Crystal, Functional, Remark, "Reaction energy E_rxn, non-interacting separate adsorbates [eV]"
dissociation of adsorbed SiBr₃Cl into SiBr₃* and Cl* on Si-terminated t-WSi₂(112) (tetragonal), RPBE//rev-vdW-DF2, not checked against measurements, -1.53